First-principles data

compound	symmetry	system	functional	remark	result
Sn3AsTe2(110) surface	I4/mmm	6.1-Å-thick slab	HSE	doubtful	density of electronic states g(E) within roughly 0.2 eV on either side of the Fermi level 0.411 states/eV per atom
Pd2LaMg(11-20) surface	R-3m	9.0-Å-thick slab	HISS	-	density of electronic states g(E) within roughly 0.2 eV on either side of the Fermi level 0.479 states/eV per atom
NbNi3	Pmmn	(001) surface, 13.5 Å film	LDA	-	density of electronic states g(E) within roughly 0.2 eV on either side of the Fermi level 0.670 states/eV per atom
Ti3Te	Pm-3m	(111) surface, 11.8 Å film	LDA	-	density of electronic states g(E) within roughly 0.2 eV on either side of the Fermi level 1.143 states/eV per atom
Ni2InGa2	-	(10-10) film, about 11 Å thick (on the ordered crystal's own axes)	r²SCAN	-	density of electronic states g(E) within roughly 0.2 eV on either side of the Fermi level 0.432 states/eV per atom
NiV8	I4/mmm	-	r²SCAN	-	density of electronic states g(E) within roughly 0.2 eV on either side of the Fermi level 0.970 states/eV per atom; G_Hill 57.27 GPa; Hill-averaged Young's modulus 156.8 GPa; c11 306.6 GPa; c12 152.4 GPa; c13 145.8 GPa
Au5Ag4Zn	P4/mmm	-	HSE	-	density of electronic states g(E) within roughly 0.2 eV on either side of the Fermi level 0.257 states/eV per atom
IrMn5(10-10) surface	P-62m	15.1-Å-thick slab	GGA-PBEsol	-	density of electronic states g(E) within roughly 0.2 eV on either side of the Fermi level 1.180 states/eV per atom
eta-Sn4Au(010) surface	Ccce	17.6-Å-thick slab	BLYP	doubtful	density of electronic states g(E) within roughly 0.2 eV on either side of the Fermi level 0.530 states/eV per atom
RuSrGe3(10-10) surface	P63/mmc	10.6-Å-thick slab	rev-vdW-DF2	-	density of electronic states g(E) within roughly 0.2 eV on either side of the Fermi level 0.663 states/eV per atom
Al2Ni3PdHf2(11-20) surface	P3m1	4.1-Å-thick slab	HSE	-	density of electronic states g(E) within roughly 0.2 eV on either side of the Fermi level 0.544 states/eV per atom
SnPd2La2	P4/mbm	-	r²SCAN	-	density of electronic states g(E) within roughly 0.2 eV on either side of the Fermi level 0.599 states/eV per atom
K2IrCl2Br4	C2/m	(110) surface, 11.5 Å film	GGA-PBEsol	-	density of electronic states g(E) within roughly 0.2 eV on either side of the Fermi level 0.743 states/eV per atom; spin polarization near the Fermi level -58.42 %; maximum local spin moment 0.515 μ_B
CaGe2P2	R-3m	sheet, 2L	TM	-	density of electronic states g(E) within roughly 0.2 eV on either side of the Fermi level 0.097 states/eV per atom
OsLi3O4(010) surface	C2/m	4.3-Å-thick slab	r²SCAN	not the ground state	density of electronic states g(E) within roughly 0.2 eV on either side of the Fermi level 0.246 states/eV per atom; spin polarization near the Fermi level 100 %; maximum local spin moment 1.112 μ_B
NbNi	P4/mmm	(110) surface, 3.8 Å film	GGA-PBEsol	-	density of electronic states g(E) within roughly 0.2 eV on either side of the Fermi level 1.165 states/eV per atom
GaPt2Zr2(100) surface	C2/c	8.8-Å-thick slab	r²SCAN	-	density of electronic states g(E) within roughly 0.2 eV on either side of the Fermi level 0.619 states/eV per atom
RuNbTa2(110) surface	Fm-3m	13.5-Å-thick slab	HSE	-	density of electronic states g(E) within roughly 0.2 eV on either side of the Fermi level 0.589 states/eV per atom
LaPdSi	P63/mmc	(11-20) surface, 4.2 Å film	MS-PBEl	-	density of electronic states g(E) within roughly 0.2 eV on either side of the Fermi level 1.080 states/eV per atom
In2Zn2YLa(11-20) surface	P-3m1	7.0-Å-thick slab	vdW-DF3-opt2	-	density of electronic states g(E) within roughly 0.2 eV on either side of the Fermi level 1.052 states/eV per atom
monoclinic TiNi	-	-	GGA-PBEsol	doubtful: it relaxed to a cell whose proportions differ from the given one's by over 8%	density of electronic states g(E) within roughly 0.2 eV on either side of the Fermi level 0.689 states/eV per atom; average vF 2.096 10⁵ m/s
TiV5	Cmmm	(100) surface, 6.5 Å film	GGA-PBEsol	-	density of electronic states g(E) within roughly 0.2 eV on either side of the Fermi level 1.675 states/eV per atom
PdLaSb2	-	(100) film, around 9 angstroms thick, outermost antimony swapped out for bismuth	rev-vdW-DF2	-	density of electronic states g(E) within roughly 0.2 eV on either side of the Fermi level 0.618 states/eV per atom
ordered InAs0.6Sb0.4(100) surface	C2/m	9.3-Å-thick slab	HISS+SOC	-	density of electronic states g(E) within roughly 0.2 eV on either side of the Fermi level 0.377 states/eV per atom